Relaxed structures from a DFT study of the etch step (*N)Si(OH)3 + H2O(g) → *NH + Si(OH)4(g) (H2O breaking the last Si-N back bond, with a neighbouring group of the surface as the proton's relay; once the site has reacted with 2 H2O) on β-Si3N4(0001) with 6.0 NH2 and 6.0 NH per nm²

They can include metastable forms, forms that only their symmetry keeps from distorting, and reference structures, such as a clean host or a free molecule. Many lattices were held, and may come from another functional. Learned potentials proposed many of the starting structures, and made any amorphous part.

A slab (50 H, 68 N, 4 O and 45 Si atoms), relaxed in r2SCAN+rVV10 with the first 60 atoms held:
167
Lattice="13.1581 0 0 -6.5791 11.3953 0 0 0 25" pbc="T T F"
H 10.91 0.98 6
H 6.86 1.36 6
H 1.97 1.46 6
H 4.33 4.77 6
H 0.28 5.16 6
H 8.55 5.26 6
H -2.25 8.57 6
H 6.86 8.96 6
H 1.97 9.06 6
H 4.55 1.87 6.36
H -0.66 2.73 6.36
H 9.27 3 6.36
H -2.03 5.66 6.36
H 5.92 6.52 6.36
H 2.69 6.8 6.36
H 4.55 9.46 6.36
H -0.66 10.32 6.36
H -3.89 10.6 6.36
N 8.77 0 7.2
Si 10.49 0.21 7.2
Si 7.73 1.38 7.2
Si 1.52 2.21 7.2
N -0.2 2.39 7.2
N 4.61 2.43 7.2
N 8.75 2.78 7.2
N 2.19 3.8 7.2
Si 3.91 4.01 7.2
Si 1.15 5.18 7.2
Si 8.1 6.01 7.2
N -1.97 6.22 7.2
N 6.38 6.19 7.2
N 2.17 6.58 7.2
N 8.768 7.6 7.2
Si -2.67 7.81 7.2
Si 7.73 8.98 7.2
Si 1.52 9.8 7.2
N -0.2 9.99 7.2
N 4.61 10.02 7.2
N -4.41 10.38 7.2
N 4.39 0 8.65
N 10.98 1.02 8.65
N 1.97 1.37 8.65
N 6.78 1.41 8.65
Si 5.06 1.59 8.65
Si -1.15 2.42 8.65
Si 9.25 3.59 8.65
N -2.19 3.8 8.65
N 4.41 4.82 8.65
N 0.2 5.2 8.65
N 8.55 5.17 8.65
Si -1.52 5.39 8.65
Si 5.43 6.22 8.65
Si 2.67 7.38 8.65
N 4.39 7.6 8.65
N -2.17 8.62 8.65
N 1.97 8.97 8.65
N 6.78 9 8.65
Si 5.06 9.19 8.65
Si -1.15 10.02 8.65
Si -3.91 11.18 8.65
N 8.77 0.004 10.127
Si 10.491 0.204 10.104
Si 7.738 1.396 10.102
Si 1.496 2.212 10.094
N -0.226 2.394 10.102
N 4.629 2.416 10.097
N 8.757 2.8 10.099
Si 3.918 3.999 10.113
Si 1.159 5.184 10.113
Si 8.087 6.002 10.103
N -1.952 6.215 10.1
N 6.364 6.194 10.094
N 2.181 6.588 10.095
N -4.384 7.592 10.136
Si -2.663 7.796 10.1
Si 7.737 8.978 10.101
Si 1.513 9.808 10.099
N -0.212 9.983 10.092
N 4.619 10.015 10.095
N -4.382 10.362 10.088
N 2.197 3.797 10.152
N 2.002 1.324 11.458
Si -3.876 11.176 11.527
N 10.981 1.002 11.556
N 6.795 1.421 11.556
Si 5.078 1.582 11.553
Si -1.167 2.407 11.576
Si 9.248 3.604 11.564
N 4.421 4.804 11.57
N 0.225 5.216 11.577
N 8.538 5.182 11.562
Si -1.494 5.38 11.56
Si 5.419 6.216 11.554
Si 2.673 7.404 11.551
N 4.391 7.606 11.64
N -2.167 8.605 11.558
N 1.958 8.975 11.55
N 6.803 9.043 11.564
Si 5.076 9.196 11.559
Si -1.138 9.996 11.555
N -2.192 3.803 11.652
N -2.166 11.378 11.658
H 2.292 1.968 12.19
N 4.526 2.439 12.922
N 8.746 2.73 12.946
N -2.026 6.244 12.942
N 6.439 6.261 12.918
N 2.185 6.537 12.936
N -0.151 9.994 12.948
N 4.566 10.06 12.942
Si 10.468 0.236 13.027
Si 7.719 1.364 13.02
N -0.273 2.376 13.006
Si 8.122 6.032 13.014
Si -2.674 7.815 13.006
Si 7.722 8.98 13.029
Si 1.549 9.8 13.017
N -4.379 10.36 12.972
Si 3.959 4.048 13.064
Si 1.151 5.177 13.055
H 0.492 1.743 13.163
N -4.375 7.626 13.182
N 2.182 11.392 13.166
N 2.268 3.916 13.334
H -3.552 10.171 13.542
H 9.511 2.656 13.622
H -2.476 5.609 13.605
H 2.945 6.495 13.615
H 6.07 6.888 13.632
H 4.157 9.426 13.63
H -0.467 10.714 13.603
H 4.221 1.829 13.674
H -0.33 3.137 13.673
H 1.965 3.07 13.802
H 1.887 0.264 14.103
N 6.71 1.263 14.417
N 4.519 4.912 14.449
N 0.12 5.098 14.434
N 8.676 5.202 14.423
N -2.185 8.695 14.447
N 6.738 8.939 14.442
N 2.116 8.976 14.425
N 10.82 1.116 14.465
H 8.4 4.234 14.525
H -0.615 5.782 14.532
H -1.183 8.877 14.452
H 6.063 9.687 14.545
H 11.759 1.439 14.644
H 6.031 1.985 14.614
H 5.514 5.05 14.558
H 1.818 8.021 14.566
O 1.971 1.036 14.735
H 10.352 0.776 15.295
H 7.182 0.967 15.261
H 4.103 4.553 15.301
H 0.591 4.911 15.308
H 8.568 5.714 15.289
H -2.43 8.145 15.268
H 7.268 8.808 15.296
H 2.064 9.515 15.28
H -2.851 10.13 15.483
Si 2.782 0.761 16.113
O 3.941 1.927 16.114
O -3.243 10.636 16.23
H 4.384 2.052 16.957
O 1.906 1.03 17.467
H 1.473 0.261 17.84

A slab (50 H, 68 N, 4 O and 45 Si atoms), relaxed in r2SCAN+rVV10 with the first 60 atoms held:
167
Lattice="13.1581 0 0 -6.5791 11.3953 0 0 0 25" pbc="T T F"
H 10.91 0.98 6
H 6.86 1.36 6
H 1.97 1.46 6
H 4.33 4.77 6
H 0.28 5.16 6
H 8.55 5.26 6
H -2.25 8.57 6
H 6.86 8.96 6
H 1.97 9.06 6
H 4.55 1.87 6.36
H -0.66 2.73 6.36
H 9.27 3 6.36
H -2.03 5.66 6.36
H 5.92 6.52 6.36
H 2.69 6.8 6.36
H 4.55 9.46 6.36
H -0.66 10.32 6.36
H -3.89 10.6 6.36
N 8.77 0 7.2
Si 10.49 0.21 7.2
Si 7.73 1.38 7.2
Si 1.52 2.21 7.2
N -0.2 2.39 7.2
N 4.61 2.43 7.2
N 8.75 2.78 7.2
N 2.19 3.8 7.2
Si 3.91 4.01 7.2
Si 1.15 5.18 7.2
Si 8.1 6.01 7.2
N -1.97 6.22 7.2
N 6.38 6.19 7.2
N 2.17 6.58 7.2
N 8.768 7.6 7.2
Si -2.67 7.81 7.2
Si 7.73 8.98 7.2
Si 1.52 9.8 7.2
N -0.2 9.99 7.2
N 4.61 10.02 7.2
N -4.41 10.38 7.2
N 4.39 0 8.65
N 10.98 1.02 8.65
N 1.97 1.37 8.65
N 6.78 1.41 8.65
Si 5.06 1.59 8.65
Si -1.15 2.42 8.65
Si 9.25 3.59 8.65
N -2.19 3.8 8.65
N 4.41 4.82 8.65
N 0.2 5.2 8.65
N 8.55 5.17 8.65
Si -1.52 5.39 8.65
Si 5.43 6.22 8.65
Si 2.67 7.38 8.65
N 4.39 7.6 8.65
N -2.17 8.62 8.65
N 1.97 8.97 8.65
N 6.78 9 8.65
Si 5.06 9.19 8.65
Si -1.15 10.02 8.65
Si -3.91 11.18 8.65
N 8.766 0.005 10.125
Si 10.484 0.201 10.098
Si 7.737 1.398 10.102
Si 1.501 2.213 10.094
N -0.223 2.398 10.09
N 4.632 2.421 10.092
N 8.757 2.801 10.099
Si 3.918 4 10.116
Si 1.156 5.186 10.124
Si 8.084 6.004 10.102
N -1.937 6.216 10.103
N 6.358 6.184 10.096
N 2.178 6.59 10.098
N -4.382 7.59 10.132
Si -2.658 7.796 10.104
Si 7.743 8.981 10.102
Si 1.509 9.81 10.099
N -0.213 9.982 10.093
N 4.62 10.017 10.092
N -4.38 10.368 10.094
N 2.196 3.8 10.173
N 10.971 1.006 11.548
N 2.005 1.333 11.455
Si 5.076 1.58 11.547
Si -1.179 2.409 11.539
Si 2.68 7.415 11.543
Si -3.881 11.18 11.546
N 6.797 1.428 11.558
Si 9.244 3.611 11.561
N -2.193 3.805 11.649
N 4.398 4.806 11.585
N 0.24 5.199 11.609
N 8.532 5.186 11.56
Si -1.489 5.383 11.567
Si 5.413 6.218 11.556
N 4.397 7.615 11.636
N -2.165 8.604 11.558
N 1.967 8.985 11.551
N 6.809 9.048 11.562
Si 5.087 9.202 11.554
Si -1.142 9.996 11.56
N -2.167 11.38 11.654
H 2.209 1.968 12.223
N -0.185 2.417 12.909
N 4.512 2.434 12.91
N 8.748 2.734 12.944
N -2.056 6.246 12.93
N 6.44 6.28 12.913
N 2.211 6.527 12.913
N -0.141 9.997 12.943
N 4.58 10.07 12.936
Si 10.477 0.239 13.023
Si 7.72 1.367 13.022
Si 8.126 6.051 13.007
Si -2.677 7.838 13.022
Si 7.726 9.009 13.035
Si 1.553 9.806 13.021
N -4.412 10.402 12.992
H 0.361 1.583 13.072
Si 3.951 4.034 13.083
Si 1.167 5.183 13.099
N 8.773 0.007 13.179
N -4.381 7.643 13.18
H 4.136 1.792 13.606
H 9.507 2.688 13.626
N 2.272 3.919 13.584
H -2.517 5.618 13.593
H 6.103 6.95 13.605
H 4.188 9.435 13.632
H -3.629 10.286 13.643
H -0.484 10.681 13.62
H 2.844 6.674 13.691
H -0.613 2.744 13.76
H 1.99 0.7 14.184
H -0.661 5.99 14.28
N 6.709 1.288 14.417
H 5.726 4.842 14.361
N 8.669 5.21 14.414
N -2.224 8.732 14.422
N 6.724 8.92 14.442
N 2.128 8.99 14.432
N 10.871 1.109 14.466
H 8.388 4.246 14.529
N 4.735 4.669 14.505
N 0.137 5.394 14.489
H 6.031 2.02 14.579
H -1.248 8.948 14.564
H 6.079 9.687 14.58
H 1.774 8.074 14.67
O 2.429 1.35 14.758
H 11.817 1.264 14.786
H 4.334 5.518 14.898
Si 1.996 2.908 14.997
H 0.683 5.816 15.242
H 10.28 0.869 15.252
H 7.167 1.016 15.276
H 0.087 3.862 15.324
H 8.609 5.725 15.282
H -2.675 8.449 15.282
H 7.253 8.75 15.289
H 2.174 9.575 15.256
O 0.488 2.988 15.593
H 3.879 3.718 15.772
O 3.021 3.432 16.179
O 2.523 6.133 16.252
H 2.634 5.167 16.414
H 2.679 6.554 17.103

A slab (50 H, 68 N, 4 O and 45 Si atoms), relaxed in r2SCAN+rVV10 with the first 60 atoms held:
167
Lattice="13.1581 0 0 -6.5791 11.3953 0 0 0 25" pbc="T T F"
H 10.91 0.98 6
H 6.86 1.36 6
H 1.97 1.46 6
H 4.33 4.77 6
H 0.28 5.16 6
H 8.55 5.26 6
H -2.25 8.57 6
H 6.86 8.96 6
H 1.97 9.06 6
H 4.55 1.87 6.36
H -0.66 2.73 6.36
H 9.27 3 6.36
H -2.03 5.66 6.36
H 5.92 6.52 6.36
H 2.69 6.8 6.36
H 4.55 9.46 6.36
H -0.66 10.32 6.36
H -3.89 10.6 6.36
N 8.77 0 7.2
Si 10.49 0.21 7.2
Si 7.73 1.38 7.2
Si 1.52 2.21 7.2
N -0.2 2.39 7.2
N 4.61 2.43 7.2
N 8.75 2.78 7.2
N 2.19 3.8 7.2
Si 3.91 4.01 7.2
Si 1.15 5.18 7.2
Si 8.1 6.01 7.2
N -1.97 6.22 7.2
N 6.38 6.19 7.2
N 2.17 6.58 7.2
N 8.768 7.6 7.2
Si -2.67 7.81 7.2
Si 7.73 8.98 7.2
Si 1.52 9.8 7.2
N -0.2 9.99 7.2
N 4.61 10.02 7.2
N -4.41 10.38 7.2
N 4.39 0 8.65
N 10.98 1.02 8.65
N 1.97 1.37 8.65
N 6.78 1.41 8.65
Si 5.06 1.59 8.65
Si -1.15 2.42 8.65
Si 9.25 3.59 8.65
N -2.19 3.8 8.65
N 4.41 4.82 8.65
N 0.2 5.2 8.65
N 8.55 5.17 8.65
Si -1.52 5.39 8.65
Si 5.43 6.22 8.65
Si 2.67 7.38 8.65
N 4.39 7.6 8.65
N -2.17 8.62 8.65
N 1.97 8.97 8.65
N 6.78 9 8.65
Si 5.06 9.19 8.65
Si -1.15 10.02 8.65
Si -3.91 11.18 8.65
N 8.764 0.005 10.127
Si 10.482 0.202 10.098
Si 7.735 1.399 10.104
Si 1.502 2.213 10.093
N -0.222 2.399 10.089
N 4.633 2.421 10.094
N 8.757 2.802 10.1
Si 3.922 4 10.12
Si 1.156 5.185 10.125
Si 8.085 6.003 10.102
N -1.935 6.215 10.105
N 6.359 6.184 10.095
N 2.178 6.589 10.094
N -4.381 7.59 10.133
Si -2.657 7.796 10.105
Si 7.743 8.981 10.101
Si 1.509 9.809 10.099
N -0.213 9.982 10.093
N 4.619 10.018 10.091
N -4.379 10.366 10.092
N 2.199 3.8 10.178
N 10.969 1.007 11.546
N 2.004 1.33 11.452
Si -1.182 2.409 11.536
Si 2.682 7.412 11.538
Si -3.879 11.178 11.542
N 6.794 1.432 11.56
Si 5.073 1.58 11.55
Si 9.243 3.611 11.563
N -2.194 3.806 11.649
N 4.408 4.805 11.595
N 0.243 5.199 11.612
N 8.531 5.186 11.561
Si -1.486 5.382 11.57
Si 5.416 6.223 11.553
N 4.398 7.617 11.63
N -2.162 8.602 11.558
N 1.966 8.981 11.55
N 6.81 9.049 11.562
Si 5.087 9.204 11.552
Si -1.14 9.994 11.559
N -2.166 11.377 11.651
H 2.207 1.965 12.221
N -0.186 2.411 12.902
N 4.488 2.422 12.914
N 8.749 2.733 12.945
N -2.048 6.247 12.935
N 6.445 6.301 12.909
N 2.231 6.509 12.902
N -0.139 9.998 12.942
N 4.58 10.07 12.935
Si 10.477 0.24 13.023
Si 7.72 1.366 13.023
Si 8.131 6.055 13.007
Si -2.671 7.838 13.024
Si 7.73 9.01 13.033
Si 1.555 9.805 13.019
N -4.408 10.402 12.989
H 0.362 1.577 13.058
Si 3.95 4.035 13.09
Si 1.177 5.176 13.1
N 8.773 0.006 13.178
N -4.376 7.646 13.18
H 4.075 1.775 13.584
H 9.508 2.687 13.627
N 2.269 3.902 13.594
H -2.498 5.619 13.605
H 2.911 6.605 13.65
H 6.114 6.991 13.586
H 4.18 9.437 13.628
H -3.624 10.284 13.637
H -0.477 10.689 13.616
H -0.609 2.732 13.757
H 1.966 0.659 14.145
H 5.668 5.099 14.27
H -0.621 6.031 14.309
N 6.703 1.28 14.41
N 8.666 5.211 14.413
N -2.221 8.735 14.422
N 6.728 8.926 14.44
N 2.136 8.982 14.423
N 10.871 1.108 14.466
H 5.989 1.983 14.545
H 8.374 4.249 14.525
N 4.712 4.812 14.461
N 0.161 5.409 14.499
H 1.824 8.039 14.616
H -1.246 8.958 14.563
H 6.076 9.69 14.566
O 2.394 1.31 14.727
H 11.815 1.272 14.786
Si 1.979 2.865 14.986
H 4.686 4.153 15.239
H 0.736 5.801 15.244
H 10.282 0.865 15.252
H 7.151 1.032 15.282
H 0.078 3.867 15.292
H 8.6 5.725 15.282
H -2.673 8.457 15.283
H 7.265 8.781 15.288
H 2.115 9.544 15.265
H 3.635 5.808 15.426
O 0.461 2.984 15.562
O 2.894 6.118 16.03
O 3.055 3.242 16.173
H 2.924 4.144 16.504
H 3.273 6.826 16.559

A slab (50 H, 68 N, 4 O and 45 Si atoms), relaxed in r2SCAN+rVV10 with the first 60 atoms held:
167
Lattice="13.1581 0 0 -6.5791 11.3953 0 0 0 25" pbc="T T F"
H 10.91 0.98 6
H 6.86 1.36 6
H 1.97 1.46 6
H 4.33 4.77 6
H 0.28 5.16 6
H 8.55 5.26 6
H -2.25 8.57 6
H 6.86 8.96 6
H 1.97 9.06 6
H 4.55 1.87 6.36
H -0.66 2.73 6.36
H 9.27 3 6.36
H -2.03 5.66 6.36
H 5.92 6.52 6.36
H 2.69 6.8 6.36
H 4.55 9.46 6.36
H -0.66 10.32 6.36
H -3.89 10.6 6.36
N 8.77 0 7.2
Si 10.49 0.21 7.2
Si 7.73 1.38 7.2
Si 1.52 2.21 7.2
N -0.2 2.39 7.2
N 4.61 2.43 7.2
N 8.75 2.78 7.2
N 2.19 3.8 7.2
Si 3.91 4.01 7.2
Si 1.15 5.18 7.2
Si 8.1 6.01 7.2
N -1.97 6.22 7.2
N 6.38 6.19 7.2
N 2.17 6.58 7.2
N 8.768 7.6 7.2
Si -2.67 7.81 7.2
Si 7.73 8.98 7.2
Si 1.52 9.8 7.2
N -0.2 9.99 7.2
N 4.61 10.02 7.2
N -4.41 10.38 7.2
N 4.39 0 8.65
N 10.98 1.02 8.65
N 1.97 1.37 8.65
N 6.78 1.41 8.65
Si 5.06 1.59 8.65
Si -1.15 2.42 8.65
Si 9.25 3.59 8.65
N -2.19 3.8 8.65
N 4.41 4.82 8.65
N 0.2 5.2 8.65
N 8.55 5.17 8.65
Si -1.52 5.39 8.65
Si 5.43 6.22 8.65
Si 2.67 7.38 8.65
N 4.39 7.6 8.65
N -2.17 8.62 8.65
N 1.97 8.97 8.65
N 6.78 9 8.65
Si 5.06 9.19 8.65
Si -1.15 10.02 8.65
Si -3.91 11.18 8.65
N 8.764 0.004 10.128
Si 10.482 0.2 10.098
Si 7.735 1.397 10.103
Si 1.502 2.212 10.093
N -0.222 2.4 10.089
N 4.632 2.42 10.096
N 8.757 2.801 10.099
Si 3.921 4 10.12
Si 1.157 5.186 10.124
Si 8.086 6.004 10.102
N -1.936 6.216 10.104
N 6.36 6.183 10.093
N 2.178 6.589 10.093
N -4.381 7.591 10.133
Si -2.658 7.797 10.105
Si 7.743 8.981 10.101
Si 1.508 9.807 10.101
N -0.214 9.984 10.094
N 4.619 10.017 10.091
N -4.378 10.366 10.093
N 2.198 3.8 10.178
N 10.97 1.005 11.547
N 2.001 1.329 11.454
Si -1.182 2.409 11.534
Si 2.683 7.411 11.538
Si -3.879 11.178 11.544
N 6.794 1.43 11.56
Si 5.073 1.585 11.555
Si 9.243 3.609 11.561
N -2.193 3.805 11.648
N 4.406 4.805 11.591
N 0.241 5.199 11.611
N 8.535 5.185 11.559
Si -1.488 5.382 11.567
Si 5.417 6.22 11.552
N 4.399 7.615 11.628
N -2.164 8.605 11.558
N 1.962 8.977 11.552
N 6.81 9.05 11.561
Si 5.088 9.202 11.552
Si -1.139 9.997 11.562
N -2.167 11.381 11.66
H 2.202 1.964 12.223
N -0.19 2.409 12.908
N 4.5 2.437 12.922
N 8.75 2.73 12.943
N -2.052 6.245 12.932
N 6.447 6.292 12.904
N 2.238 6.503 12.902
N -0.138 9.995 12.944
N 4.581 10.067 12.935
Si 10.475 0.235 13.022
Si 7.722 1.362 13.02
Si 8.13 6.052 13.005
Si -2.672 7.838 13.022
Si 7.726 9.005 13.035
Si 1.557 9.795 13.028
N -4.412 10.402 12.993
H 0.317 1.549 13.071
Si 3.956 4.052 13.096
Si 1.172 5.183 13.097
N 8.772 0.001 13.177
N -4.376 7.644 13.18
H 4.117 1.788 13.606
H 9.507 2.688 13.626
N 2.266 3.901 13.588
H -2.511 5.618 13.597
H 2.968 6.541 13.607
H 6.105 6.967 13.59
H 4.172 9.432 13.622
H -3.624 10.273 13.635
H -0.481 10.674 13.626
H -0.651 2.714 13.752
H 1.934 0.615 14.116
H -0.642 6.011 14.29
N 6.712 1.286 14.416
H 5.626 5.12 14.351
N 8.67 5.209 14.411
N -2.22 8.733 14.424
N 6.719 8.91 14.433
N 2.147 8.977 14.422
N 10.868 1.104 14.467
H 8.371 4.249 14.524
N 4.644 4.893 14.451
N 0.155 5.412 14.496
H 6.042 2.027 14.571
H 1.88 8.029 14.645
H -1.24 8.936 14.567
H 6.052 9.656 14.577
O 2.313 1.284 14.718
H 11.812 1.25 14.796
Si 1.932 2.856 14.93
H 10.273 0.857 15.247
H 0.736 5.858 15.21
H 7.181 1.022 15.272
H 0.075 3.899 15.297
H 4.478 4.355 15.299
H 8.605 5.725 15.278
H -2.668 8.436 15.28
H 7.215 8.699 15.289
H 2.23 9.531 15.263
O 0.442 3.002 15.564
H 3.398 6.048 15.575
O 3.027 3.27 16.122
O 2.648 6.251 16.17
H 2.539 5.407 16.629
H 3.059 2.619 16.829

A slab (50 H, 68 N, 4 O and 45 Si atoms), relaxed in r2SCAN+rVV10 with the first 60 atoms held:
167
Lattice="13.1581 0 0 -6.5791 11.3953 0 0 0 25" pbc="T T F"
H 10.91 0.98 6
H 6.86 1.36 6
H 1.97 1.46 6
H 4.33 4.77 6
H 0.28 5.16 6
H 8.55 5.26 6
H -2.25 8.57 6
H 6.86 8.96 6
H 1.97 9.06 6
H 4.55 1.87 6.36
H -0.66 2.73 6.36
H 9.27 3 6.36
H -2.03 5.66 6.36
H 5.92 6.52 6.36
H 2.69 6.8 6.36
H 4.55 9.46 6.36
H -0.66 10.32 6.36
H -3.89 10.6 6.36
N 8.77 0 7.2
Si 10.49 0.21 7.2
Si 7.73 1.38 7.2
Si 1.52 2.21 7.2
N -0.2 2.39 7.2
N 4.61 2.43 7.2
N 8.75 2.78 7.2
N 2.19 3.8 7.2
Si 3.91 4.01 7.2
Si 1.15 5.18 7.2
Si 8.1 6.01 7.2
N -1.97 6.22 7.2
N 6.38 6.19 7.2
N 2.17 6.58 7.2
N 8.768 7.6 7.2
Si -2.67 7.81 7.2
Si 7.73 8.98 7.2
Si 1.52 9.8 7.2
N -0.2 9.99 7.2
N 4.61 10.02 7.2
N -4.41 10.38 7.2
N 4.39 0 8.65
N 10.98 1.02 8.65
N 1.97 1.37 8.65
N 6.78 1.41 8.65
Si 5.06 1.59 8.65
Si -1.15 2.42 8.65
Si 9.25 3.59 8.65
N -2.19 3.8 8.65
N 4.41 4.82 8.65
N 0.2 5.2 8.65
N 8.55 5.17 8.65
Si -1.52 5.39 8.65
Si 5.43 6.22 8.65
Si 2.67 7.38 8.65
N 4.39 7.6 8.65
N -2.17 8.62 8.65
N 1.97 8.97 8.65
N 6.78 9 8.65
Si 5.06 9.19 8.65
Si -1.15 10.02 8.65
Si -3.91 11.18 8.65
N 8.767 0.006 10.125
Si 10.485 0.202 10.1
Si 7.736 1.398 10.104
Si 1.502 2.211 10.094
N -0.222 2.399 10.09
N 4.633 2.421 10.095
N 8.759 2.8 10.098
Si 3.919 3.998 10.113
Si 1.155 5.184 10.124
Si 8.086 6.004 10.102
N -1.934 6.216 10.105
N 6.36 6.185 10.094
N 2.176 6.59 10.096
N -4.38 7.591 10.132
Si -2.657 7.797 10.106
Si 7.743 8.981 10.101
Si 1.508 9.812 10.098
N -0.215 9.984 10.094
N 4.619 10.016 10.093
N -4.381 10.368 10.093
N 2.197 3.799 10.173
N 10.976 1.005 11.549
N 2.004 1.333 11.457
Si -1.178 2.411 11.539
Si 2.676 7.415 11.537
N 1.966 8.986 11.549
Si -3.883 11.179 11.547
N 6.8 1.428 11.56
Si 5.081 1.585 11.553
Si 9.244 3.608 11.56
N -2.193 3.806 11.647
N 4.397 4.811 11.578
N 0.242 5.196 11.611
N 8.535 5.183 11.558
Si -1.488 5.382 11.569
Si 5.415 6.22 11.551
N 4.393 7.614 11.638
N -2.164 8.604 11.56
N 6.807 9.039 11.559
Si 5.087 9.201 11.553
Si -1.144 10 11.562
N -2.169 11.385 11.66
H 2.215 1.965 12.225
N -0.185 2.438 12.912
N 4.526 2.449 12.919
N 8.75 2.732 12.942
N -2.045 6.247 12.937
N 6.443 6.279 12.905
N 2.2 6.523 12.907
N -0.141 10.002 12.944
N 4.584 10.07 12.936
Si 10.48 0.239 13.027
Si 7.719 1.367 13.033
Si 8.127 6.041 13.008
Si -2.675 7.837 13.026
Si 7.725 8.994 13.031
Si 1.553 9.813 13.014
N -4.421 10.39 12.983
H 0.368 1.61 13.08
Si 3.956 4.045 13.077
Si 1.17 5.166 13.099
N 8.778 0.006 13.177
N -4.379 7.632 13.179
H 4.143 1.802 13.608
H 9.501 2.703 13.633
N 2.283 3.919 13.591
H -2.506 5.618 13.599
H 6.11 6.953 13.596
H 4.216 9.435 13.644
H -3.645 10.289 13.645
H -0.473 10.703 13.613
H 2.838 6.702 13.673
H -0.646 2.739 13.757
H 1.938 0.647 14.131
H -0.64 6 14.311
N 6.71 1.277 14.413
H 5.727 4.795 14.412
N 8.66 5.2 14.417
N -2.233 8.737 14.422
N 6.719 8.894 14.435
N 2.106 8.967 14.427
N 10.882 1.104 14.468
H 8.366 4.241 14.544
N 4.717 4.727 14.498
N 0.141 5.372 14.495
H 6.012 1.981 14.598
H 1.627 8.099 14.63
H -1.268 8.998 14.564
H 6.099 9.675 14.61
O 2.42 1.298 14.668
H 11.829 1.231 14.798
H 4.398 5.65 14.772
Si 2.044 2.857 14.979
H 10.275 0.893 15.249
H 7.096 0.954 15.289
H 0.669 5.721 15.291
H 8.61 5.72 15.283
H -2.693 8.487 15.285
H 7.23 8.656 15.276
H 2.116 9.553 15.254
H 0.112 3.782 15.356
O 0.545 2.932 15.61
H 3.876 3.825 15.702
O 3.156 3.266 16.11
H 4.472 2.113 16.817
O 5.319 1.73 17.115
H 5.33 1.906 18.059

A slab (46 H, 68 N and 44 Si atoms), relaxed in r2SCAN+rVV10 with the first 60 atoms held:
158
Lattice="13.1581 0 0 -6.5791 11.3953 0 0 0 25" pbc="T T F"
H 10.91 0.98 6
H 6.86 1.36 6
H 1.97 1.46 6
H 4.33 4.77 6
H 0.28 5.16 6
H 8.55 5.26 6
H -2.25 8.57 6
H 6.86 8.96 6
H 1.97 9.06 6
H 4.55 1.87 6.36
H -0.66 2.73 6.36
H 9.27 3 6.36
H -2.03 5.66 6.36
H 5.92 6.52 6.36
H 2.69 6.8 6.36
H 4.55 9.46 6.36
H -0.66 10.32 6.36
H -3.89 10.6 6.36
N 8.77 0 7.2
Si 10.49 0.21 7.2
Si 7.73 1.38 7.2
Si 1.52 2.21 7.2
N -0.2 2.39 7.2
N 4.61 2.43 7.2
N 8.75 2.78 7.2
N 2.19 3.8 7.2
Si 3.91 4.01 7.2
Si 1.15 5.18 7.2
Si 8.1 6.01 7.2
N -1.97 6.22 7.2
N 6.38 6.19 7.2
N 2.17 6.58 7.2
N 8.768 7.6 7.2
Si -2.67 7.81 7.2
Si 7.73 8.98 7.2
Si 1.52 9.8 7.2
N -0.2 9.99 7.2
N 4.61 10.02 7.2
N -4.41 10.38 7.2
N 4.39 0 8.65
N 10.98 1.02 8.65
N 1.97 1.37 8.65
N 6.78 1.41 8.65
Si 5.06 1.59 8.65
Si -1.15 2.42 8.65
Si 9.25 3.59 8.65
N -2.19 3.8 8.65
N 4.41 4.82 8.65
N 0.2 5.2 8.65
N 8.55 5.17 8.65
Si -1.52 5.39 8.65
Si 5.43 6.22 8.65
Si 2.67 7.38 8.65
N 4.39 7.6 8.65
N -2.17 8.62 8.65
N 1.97 8.97 8.65
N 6.78 9 8.65
Si 5.06 9.19 8.65
Si -1.15 10.02 8.65
Si -3.91 11.18 8.65
N 8.769 0.005 10.129
Si 10.49 0.202 10.103
Si 7.739 1.397 10.101
Si 1.501 2.214 10.09
N -0.223 2.39 10.103
N 4.63 2.418 10.096
N 8.761 2.799 10.099
Si 3.92 4.001 10.111
Si 1.159 5.187 10.113
Si 8.088 6.003 10.103
N -1.953 6.213 10.098
N 6.364 6.19 10.094
N 2.182 6.59 10.098
N -4.383 7.59 10.133
Si -2.663 7.796 10.103
Si 7.738 8.976 10.102
Si 1.51 9.81 10.099
N -0.214 9.985 10.094
N 4.619 10.014 10.095
N -4.389 10.365 10.09
N 2.198 3.801 10.154
N 2.031 1.338 11.448
Si 5.077 1.574 11.546
Si -3.886 11.166 11.544
N 10.977 1.004 11.557
N 6.794 1.424 11.557
Si -1.166 2.403 11.575
Si 9.253 3.605 11.563
N 4.424 4.803 11.571
N 0.225 5.218 11.578
N 8.541 5.18 11.559
Si -1.499 5.388 11.563
Si 5.424 6.217 11.555
Si 2.676 7.412 11.551
N 4.393 7.606 11.643
N -2.167 8.601 11.556
N 1.96 8.981 11.551
N 6.802 9.029 11.561
Si 5.082 9.196 11.559
Si -1.147 9.992 11.558
N -2.183 3.802 11.663
N -2.17 11.377 11.66
H 2.449 1.976 12.118
N 4.503 2.436 12.913
N 8.751 2.73 12.942
N 6.44 6.249 12.924
N -2.029 6.256 12.937
N 2.181 6.558 12.943
N -0.151 9.99 12.944
N 4.565 10.061 12.939
Si 10.465 0.234 13.027
Si 7.724 1.365 13.014
H 0.537 1.68 13.028
N -0.247 2.316 13
Si 8.128 6.032 13.012
Si -2.678 7.836 13.023
Si 7.727 8.991 13.031
Si 1.543 9.801 13.019
N -4.418 10.371 12.964
Si 3.955 4.054 13.063
Si 1.141 5.208 13.055
N -4.381 7.624 13.184
N 2.179 11.392 13.173
N 2.265 3.949 13.355
H 9.511 2.661 13.623
H 1.891 3.038 13.568
H -2.474 5.622 13.604
H 2.938 6.529 13.626
H 6.096 6.924 13.608
H 4.172 9.424 13.632
H -0.509 10.652 13.633
H 4.316 1.813 13.69
H -0.233 3.087 13.657
H -3.685 10.346 13.672
N 6.714 1.323 14.426
N 0.106 5.109 14.428
N 8.684 5.197 14.419
N -2.229 8.726 14.436
N 6.719 8.897 14.434
N 2.109 8.986 14.435
N 10.825 1.118 14.465
H 8.399 4.233 14.536
N 4.521 4.894 14.451
H -0.645 5.78 14.518
H 11.769 1.444 14.608
H 6.167 2.155 14.611
H 5.497 5.118 14.569
H 1.779 8.044 14.596
H -1.243 8.888 14.588
H 6.08 9.667 14.581
H 10.398 0.756 15.307
H 7.222 1.055 15.261
H 4.042 4.697 15.317
H 0.583 4.948 15.305
H 8.615 5.718 15.283
H -2.685 8.407 15.281
H 7.23 8.686 15.282
H 2.068 9.542 15.279
